Simulation summary

Compound	Space group	Method	Average LO phonon energy [meV]
tetragonal La₂AlO₃N	I4mm	DFT-r2SCAN	67